Calculated properties

crystal; symmetry; expt.; method; result
EuMgIn3; #119; -; DFT (PBE); mean atomic volume 27.8 Å³/atom
Ba2Au3P2I; #166; -; DFT (PBE); theoretical smallest direct band-gap energy Eg,dir 0.46 eV
RbFePdF6; #166; -; r2SCAN+U; net magnetic moment μ 0.00 μB/atom
vacancy-ordered double perovskite Rb2TiI6; -; -; an optimally tuned hybrid with spin-orbit coupling; theoretical band gap 2.54 eV
Sc6CdZnN2; #225; -; r2SCAN meta-GGA; formation energy per atom -1.10 eV/atom
HgS; #15; HgS (red HgS, P3121): band gap 2.1 eV; HSE06 hybrid DFT; theoretical band gap 2.34 eV
EuAc3O4Se2; #156; -; r2SCAN meta-GGA; mean atomic volume 22.1 Å³/atom
Y3V2N6; #139; -; r2SCAN meta-GGA; net magnetic moment μ 0.00 μB/atom